Q: What does r2SCAN give for interstitial Mo in Al7BN8 (Cm) (an ordered alloy) (remark: the spin is unsure; a lower state may be missing)?
A: The local magnetic moment on the Mo atom in charge state -1, within its PAW sphere is 0.87 Bohr magnetons, the local magnetic moment on the Mo atom in charge state -2, within its PAW sphere is 1.42 Bohr magnetons and the local magnetic moment on the Mo atom in charge state -3, within its PAW sphere is 2.03 Bohr magnetons.

Q: What does r2SCAN+rVV10 give for Mo on Sb's site in stibnite Sb2S3 (Pnma) (on the 4c site with 5 S neighbours at a mean 2.70 Å) (remark: the spin is unsure)?
A: The local magnetic moment on the Mo atom in charge state +1, within its PAW sphere is 1.68 Bohr magnetons, the local magnetic moment on the Mo atom in charge state 0, within its PAW sphere is 2.36 Bohr magnetons and the local magnetic moment on the Mo atom in charge state -2, within its PAW sphere is 2.31 Bohr magnetons.